Computed values

Formula, Space group, Case, Functional, Remark, Net spin moment of the cell [μB], Largest spin moment on one atom [μB]
Ge2SiN4, I-42d, "B substituting for Si, 1 in 4", DFT (PBE), -, 0.999, 0.085
Cs2FCl, R-3m, "neutral fluorine vacancy, -1.2% biaxial strain in the (0001) plane of the ordered structure, 28-atom supercell", r2SCAN+D4, doubtful, 0.000, 0.000
Sc2PbSnO6, R3, "Ti substituting for Sc (site 1 of 2), 1 in 6", r2SCAN meta-GGA, -, 1, 0.388
perovskite lanthanum rhodate, -, "strontium on the lanthanum site, 25% Sr substitution", SCAN, doubtful, 0.000, 0.000
InGa2AlO6, R3, "cadmium on the indium site, on 1 of 4 sublattice sites", DFT (PBEsol), -, 1, 0.099
Rb2K2OBr2, Imm2, "Ba substituting for K (6-fold site), 25% Ba", DFT (PBEsol), doubtful, 0.009, 0.000
InAl2P2As, P3m1, "cadmium on the indium site, 25% Cd substitution", LAK, "doubtful: the moment doesn't fit the electron count, so bands are partly filled on this k-mesh", 0.556, 0.093
ordered SnS1.25Se0.75, P3m1, "tantalum on the tin site (site 2 of 4), 25% Ta substitution", DFT-LDA, doubtful, 0.088, 0.037